Computed values

WTi in Cmmm (+3.6% axial strain along [001] at fixed cross-section) was studied in PET-MAD-S 1.6 (machine-learned potential), where its lowest optical phonon at the zone centre (negative if imaginary) equals 132.4 cm⁻¹. SbTaC2 in P3m1 was studied in PET-MAD-S 1.6 (machine-learned potential), where its lowest optical phonon at the zone centre (negative if imaginary) equals 35.95 cm⁻¹. Within GGA-PBEsol, CdPbSe2 in P3m1 is found to have a lowest optical phonon at the zone centre (negative if imaginary) of 10.78 cm⁻¹. Within PET-OMat-S (machine-learned potential), Pb3CdSeTe3 in P4/mmm is found to have a lowest optical phonon at the zone centre (negative if imaginary) of -78.00 cm⁻¹. YNbO4 in I-4m2 was studied in GGA-PBEsol, where its lowest optical phonon at the zone centre (negative if imaginary) equals -157.8 cm⁻¹. AlNO4 in P3121 was studied in GGA-PBEsol, where its lowest optical phonon at the zone centre (negative if imaginary) equals 87.74 cm⁻¹, its mean electronic relative permittivity equals 3.003, its long-wavelength refractive index (mean over directions) equals 1.733 and its birefringence (extraordinary less ordinary index) equals 0.029. Within PET-OMAD-S (machine-learned potential), antiperovskite Sr3NBi is found to have a lowest optical phonon at the zone centre (negative if imaginary) of 71.61 cm⁻¹. Ge5Sn7 in P3m1 was studied in MACE-MPA-0 (machine-learned potential), where its lowest optical phonon at the zone centre (negative if imaginary) equals 18.74 cm⁻¹. Within CHGNet 0.3.0 (machine-learned potential), Al3GaN4 in P-4m2 ((110) plane strained biaxially by -3.6%) is found to have a lowest optical phonon at the zone centre (negative if imaginary) of 152.0 cm⁻¹. fluorite CdF2 (cell parameters taken from CaF2) was studied in r²SCAN, where its lowest optical phonon at the zone centre (negative if imaginary) equals 205.0 cm⁻¹, its mean electronic relative permittivity equals 2.646, its long-wavelength refractive index (mean over directions) equals 1.627 and its birefringence (extraordinary less ordinary index) equals 0.000. Experiment gives unstrained CdF2 (Fm-3m) a refractive index of 1.57 (single crystal, at 1064 nm). Experiment gives unstrained CdF2 (fluorite, Fm-3m) an electronic permittivity of 2.4 (80 K). ZnAu3 in Pm-3m was studied in PET-OMat-S (machine-learned potential), where its lowest optical phonon at the zone centre (negative if imaginary) equals 56.86 cm⁻¹. Pb2TeS in R-3m ((0001) plane strained biaxially by +1.5%) was studied in PET-OMat-S (machine-learned potential), where its lowest optical phonon at the zone centre (negative if imaginary) equals -29.70 cm⁻¹. CuRb5Se3 in P-62m was studied in r²SCAN, where its lowest optical phonon at the zone centre (negative if imaginary) equals 15.90 cm⁻¹. Within GGA-PBEsol, NaCl-type HfC ((001) plane strained biaxially by -3%) is found to have a lowest optical phonon at the zone centre (negative if imaginary) of 394.3 cm⁻¹. Within PET-OMAD-S (machine-learned potential), Al3B3N5Sb in Amm2 is found to have a lowest optical phonon at the zone centre (negative if imaginary) of -221.3 cm⁻¹. La6MgInC2 in P4/mmm was studied in SevenNet-0 (machine-learned potential), where its lowest optical phonon at the zone centre (negative if imaginary) equals 38.70 cm⁻¹. Within r²SCAN+rVV10, WPbSe4 in I41/a is found to have a lowest optical phonon at the zone centre (negative if imaginary) of 21.32 cm⁻¹. Ga2PAs in P3m1 was studied in GGA-PBEsol, where its lowest optical phonon at the zone centre (negative if imaginary) equals 62.06 cm⁻¹. Within GFN1-xTB (tight binding), SnSi7 in R3 is found to have a lowest optical phonon at the zone centre (negative if imaginary) of 65.13 cm⁻¹. VGaC2 in R3m was studied in GGA-PBE, where its lowest optical phonon at the zone centre (negative if imaginary) equals 153.6 cm⁻¹. Within GGA-PBE, HfSiO4 in F-43m is found to have a lowest optical phonon at the zone centre (negative if imaginary) of 51.92 cm⁻¹, a mean electronic relative permittivity of 2.233, a long-wavelength refractive index (mean over directions) of 1.494 and a birefringence (extraordinary less ordinary index) of 0.000. Experimentally, HfSiO4 (phase not stated) has an electronic permittivity of 3.8. fluorite-type CoSi2 in Fm-3m (at 5 GPa) was studied in DFT-LDA, where its lowest optical phonon at the zone centre (negative if imaginary) equals 358.6 cm⁻¹. Nb2AlC MAX phase in P63/mmc (at 6 GPa) was studied in GGA-PBE, where its lowest optical phonon at the zone centre (negative if imaginary) equals 87.08 cm⁻¹. Within GGA-PBE, Na2FeO4 in Cmcm (-0.8% biaxial strain in the (001) plane) is found to have a lowest optical phonon at the zone centre (negative if imaginary) of -27.80 cm⁻¹.